Computed values

CdZn$_{2}$MgTe$_{4}$ in #6 / MS-PBEl / volume per atom 31.9 A^3/atom
Sn$_{2}$Si$_{3}$Ge$_{3}$ in #8 / SCAN (remark: doubtful) / conduction-band effective mass 0.10 m0
CsAgF5 in C2/m, on the lattice of FrAgF5 / DFT (r2SCAN) / wavenumber of the lowest-lying optical phonon at the Brillouin zone centre (negative if imaginary) 45.53 cm-1
ZnSrC$_{2}$N$_{4}$ in #63 / DFT (r2SCAN) / E$_{form}$ -0.60 eV atom⁻¹